DFT results

Q: What does r2SCAN+rVV10 give for polar o-Hf0.5Zr0.5O2 with 3.12% of the cations replaced by Mn and 1.56% of the O sites left vacant as compensation (0 GPa, one Zr16Hf15MnO63 quasirandom supercell, spatially uniform +P to −P switching, tetragonal pathway) (remark: this method missed its lab check; real films switch at far lower fields)?
A: The forward-switching intrinsic Ec, from the steepest gradient of the energy–polarization path is 11.5 MV/cm and the intrinsic coercive field from max. dE/dP along the path, backward switching is 10.3 MV/cm.

Q: What does rev-vdW-DF2 give for the reaction CH2C(O)CHC(O)O* → CH2C(O)CHCO* + O* on Cu(111) (remark: not checked against measurements)?
A: The ΔE of reaction with adsorbates at infinite separation is 1.04 eV.

Task: estimate the PBEsol ΔSCF on r2SCAN+rVV10 geometries result for an O atom (in CH3O2S; bonded to S, and to Ru of the surface; one of 2 alike) of reacted MeSO3H (split into CH3O2S (on Ru) and OH (on Ru)) on bare Ru(0001) (coverage 0.99 per nm²) (remark: not checked against measurements; other products may be lower).
Answer: core-level O 1s binding-energy shift (relative to O bonded to S in gaseous MeSO3H, after adding the adsorbate-free surface's work function) -2.34 eV

Q: What does scalar-relativistic ωB97M-V give for an isolated pair of neutral Al and Rb atoms (lowest electronic state found, spin-unrestricted) (remark: unlike r2SCAN's)?
A: The number of spin-up minus spin-down electrons with the atoms 0.25 Å apart is 0.00, the number of spin-up minus spin-down electrons with the atoms 0.4 Å apart is 0.00, the number of spin-up minus spin-down electrons with the atoms 0.6 Å apart is 2, the number of spin-up minus spin-down electrons with the atoms 0.7 Å apart is 2 and the number of spin-up minus spin-down electrons with the atoms 0.8 Å apart is 2.

Q: What does HSE06-D3(BJ)//r2SCAN+rVV10 give for the reaction Si2H6(g) → SiH3* + SiH3* (dissociative adsorption) at the two atoms of one dimer (bare Si and bare Si) on otherwise H-covered Si0.75Ge0.25(001)-2×1 (2.41 nm² cell) (remark: r2SCAN+rVV10 missed its lab check on barriers; one random arrangement of the alloy)?
A: The forward reaction barrier from the adsorbed state is 0.36 eV, the transition-state energy relative to the separated reactants is -0.27 eV, the reverse reaction barrier is 2.60 eV and the overall reaction barrier, maximum energy rise from any state to a subsequent state is 0.36 eV.

Task: estimate the LDA result for polar orthorhombic (Pca21) ZrO2 with Lu on 12.5% of the cation sites and Nb on 12.5% of the cation sites (fully relaxed at zero stress, one Zr24Lu4Nb4O64 special quasirandom structure, uniform switching path that exchanges the polar and spacer layers) (remark: not checked against measurements).
Answer: relative energy of the reversed state (initial state = 0, dopants not redistributed) -3.0 meV per formula unit and spontaneous polarization Ps (half the switched charge along c) 56.8 μC/cm²

Q: What does ωB97M-V//PBE0-D3(BJ) give for the gas-phase reaction BiMe3 + H2O → BiMe2(OH) + CH4 (remark: not checked against measurements; the barrier from the reactants' complex may be much higher)?
A: The apparent enthalpy barrier of the single step at 298 K, relative to infinitely separated reactants is 152.7 kJ/mol, the Δ‡G (one step, 298 K, 1 bar, from separated reactants) is 195 kJ/mol, the Δ‡G (one step, 500 K, 1 bar, from separated reactants) is 223 kJ/mol and the Δ‡G (one step, 700 K, 1 bar, from separated reactants) is 251 kJ/mol.

Q: What does r²SCAN give for an O atom (neighbours Ga at 1.85 Å (which has 4 O), Ga at 1.88 Å (4 O), Ga at 2.08 Å (5 O); 2.62 Å from the defect) at an O vacancy holding one H (charge 0; as H on metal; the missing O was bonded to 3 Ga; nearest metals Ga at 1.7 Å, Ga at 1.8 Å, Ga at 2.1 Å, Ga at 3.4 Å and Ga at 3.4 Å) in Ga2O3 (amorphous) (remark: a learned potential made the glass; this form is never the stable one in HSE06)?
A: The s-like net spin within the atom's PAW radius is 0.003 electrons and the p contribution to the atom's net spin in its projector augmented-wave (PAW) sphere is 0.030 electrons.

Task: estimate the HSE06 (partly with r2SCAN force constants) + T-matrix and Boltzmann transport result for phosphorus at the silicon position in beta-Si3N4 [P6_3/m, No. 176] (+1 charge state, 1 × 10²⁰ defects per cm³, excluding scattering by free carriers, isotropic average) (remark: the same calculation in r2SCAN missed its lab check on dopants that give free carriers; the defect's scattering is probably a little low; this method makes the pure crystal's conductivity far too high).
Answer: lattice thermal conductivity κL at 300 K for a boundary mean free path of 20 nm 24.0 W/mK, lattice thermal conductivity κL at 300 K for a boundary mean free path of 100 nm 61.4 W/mK and lattice thermal conductivity κL at 300 K for a boundary mean free path of 1000 nm 129 W/mK

Task: estimate the PBE0-D3(BJ)//ωB97X-D3(BJ) result for the gas-phase dissociative ionization e⁻ + SnMe(NH2)2 → Sn(NH2)2⁺ + CH3 + 2 e⁻ (remark: not checked against measurements).
Answer: thermodynamic threshold energy at 0 K 9.26 eV

Task: estimate the transition-state theory on r2SCAN+rVV10 result for the reaction C2F3O2* + H2 → CF3COOH + H* at a full inhibitor layer of CF3COOH (bound by CF3COOH + OH* → C2O2F3* + H2O; 3.6 per nm²) on amorphous Al2O3 film surface with an areal OH density of 7.2/nm² (1.11 nm² supercell, gas pressure 10 Pa) (remark: this method missed its lab check on layers' densities and losses; one patch of a glass that a learned potential made; the slab has a lower form).
Answer: Arrhenius activation energy Ea with the adsorbed state as initial state, T = 250 °C 1.94 eV, log10(A / s⁻¹) for the reaction from the adsorbed state at 250 °C 11.3, log10 of the surface reaction rate constant relative to the adsorbed state, k in s⁻¹, T = 250 °C -7.4, log10 of the reverse rate constant in s⁻¹ at 250 °C 7.3, kB T² d ln k_des/dT for the gaseous product at 250 °C 0.86 eV and log10 A (s⁻¹) for desorption of the gaseous product at 250 °C 17.1

Task: estimate the PBEsol (partly with r2SCAN force constants) + T-matrix and Boltzmann transport result for nitrogen at the oxygen position in ZnInGaO4 [R3m, No. 160] (1 × 10²⁰ cm⁻³ defects of charge -1 on oxygen sites surrounded by 3 Ga and 1 Zn, ordered structural model, phonon scattering by carriers ignored, mean over crystal directions) (remark: the same calculation in r2SCAN missed its lab check on dopants that give free carriers; the defect's scattering is probably a little low; the real, disordered material conducts heat much less well).
Answer: lattice thermal conductivity κL at 200 K 38.4 W/mK, lattice thermal conductivity κL at 400 K 15.7 W/mK and lattice thermal conductivity κL at 600 K 9.82 W/mK